DFT results

orthorhombic Na5YO4 (Pmmn, no. 59) by HSE -> theoretical least direct gap 3.96 eV
tetragonal Y2RhGa8 (001) surface (P4/mmm, no. 123) by RPBE -> adsorption energy of whole N2 in RPBE -0.23 eV
monoclinic SiS2 (P2_1/c, no. 14) by GW (G0W0 from r2SCAN) -> theoretical band gap 4.9 eV
PdZn3 (Pm-3m) by r²SCAN -> net magnetic moment 0.0 μB/atom